Simulation summary

Ti2GeO6 (space group C222, orthorhombic) / rigid-ion Morse (force field) / volume 18 Å3/atom
Sn3HfS7Se (space group Pm, monoclinic), +2% uniaxial strain along [100], other dimensions held / optB88-vdW / E(ε) − E(0) 2.841 meV/atom / uniaxial stress (tension positive) 1.872 GPa
Ni2V2Nb2C (space group I-4m2, tetragonal) / DFT-PBE / unit cell dimension a 8.053 Å / c 11.24 Å
HfMoN2 (space group P-6) / DFT-PBE / unit cell dimension a 5.269 Å / c 5.852 Å / density 10.71 g cm⁻³ / mean nearest-neighbour distance 2.070 Å